Calculated properties

We ran N12 on a neutral silicon vacancy defect (next to 3 Ge and 1 Si) in SnGe<sub>8</sub>Si<sub>3</sub> (Cm, monoclinic) (24-atom cell, from the pure elements) (remark: doubtful: it includes the strain energy of another functional's geometry) and found that its defect formation energy is 1.63 eV. We ran DFT-LDA on the (11-20) surface of LaCuS2 (P3m1) (10.1 Å film) and found that its ionization energy is 4.19 eV. When Cu<sub>3</sub>Ag<sub>6</sub>Pd<sub>3</sub>Sn<sub>4</sub> (Cm, monoclinic) is calculated with optB88-vdW, the density of states within about 0.4 eV of the Fermi level is 0.339 states/eV per atom. When TaAsTe (Immm, orthorhombic) is calculated with MS0, the density of states within about 0.2 eV of the Fermi level is 0.506 states/eV per atom. When NbMoB<sub>2</sub> (Amm2, orthorhombic) is calculated with r2SCAN meta-GGA, the lattice constant a is 3.124 Å, the lattice constant b is 3.225 Å and the lattice constant c is 8.604 Å. We ran PET-OMat-S (machine-learned potential) on a tungsten dopant on a tantalum site in Ta<sub>2</sub>Pd<sub>3</sub> (I4/mmm, tetragonal) (1 in 10) and found that its substitution energy is 0.71 eV. When a neutral Ta interstitial in HfTaSSe3 (P3m1) (24-atom cell) is calculated with MS0, the density of states within about 0.4 eV of the Fermi level is 0.461 states/eV per atom. When a neutral silicon vacancy defect in Sr<sub>2</sub>SiS<sub>4</sub> (Ama2, orthorhombic) (28-atom cell, from the pure elements) is calculated with MS-PBEl (remark: doubtful: it includes the strain energy of another functional's geometry), the defect formation energy is 4.66 eV. When a chlorine dopant on a selenium site (next to 2 Ta and 1 W) in TaWS<sub>3</sub>Se (P1, triclinic) (1 in 4) is calculated with HISS, the density of states within about 0.4 eV of the Fermi level is 0.244 states/eV per atom. We ran GGA-PBEsol on a sodium dopant on a calcium site in Ca<sub>2</sub>PdZn<sub>4</sub>Si<sub>3</sub> (P-4m2, tetragonal) (1 in 8) and found that its substitution energy is 1.73 eV. We ran GGA-PBEsol on GaAlBAs<sub>3</sub> (Imm2, orthorhombic) and found that its energy of formation is -0.09 eV/atom. When ZnCd<sub>3</sub>Se<sub>8</sub> (R-3, rhombohedral) is calculated with GGA-PBEsol, the density is 6.215 g/cm³, the mean distance to the nearest neighbour is 2.500 Å, the lattice constant a is 9.282 Å, the lattice constant c is 11.11 Å, the mean distance from Cd to its 6 nearest neighbours is 2.794 Å and the mean distance from Zn to its 6 nearest neighbours is 2.618 Å.